CuPdS2 in Pmna, #53 was studied in Boltzmann equation in r2SCAN (remark: without scattering by electrons; metallic, and in good metals electrons carry most of the heat; the lattice part leaves out scattering by electrons, so may be too high), where its κ_e at 300 K (Wiedemann–Franz, r2SCAN) equals 24.00 W/m·K, its max-to-min anisotropy ratio of the phonon thermal conductivity at 300 K from r²SCAN BTE calculations equals 1.39, its lattice thermal conductivity along the least conductive direction at 300 K (r2SCAN) equals 15.6 W/m·K and its average κ_L at 300 K (BTE, r2SCAN) equals 18.36 W/m·K.
Within Boltzmann equation in r2SCAN+rVV10, W2N in P63/mmc, #194 (remark: without scattering by electrons; metallic, and in good metals electrons carry most of the heat; the lattice part leaves out scattering by electrons, so may be too high) is found to have a κ_e at 300 K (Wiedemann–Franz, r2SCAN) of 33.00 W/m·K, a max-to-min anisotropy ratio of the phonon thermal conductivity at 300 K from r²SCAN BTE calculations of 3.48, a lattice thermal conductivity along the least conductive direction at 300 K (BTE, r2SCAN) of 48.64 W/m·K, an average κ_L at 300 K (BTE, r2SCAN) of 129.05 W/m·K and an average lattice thermal conductivity at 300 K for a grain size of 20 nm (r2SCAN+rVV10) of 16.96 W/m·K.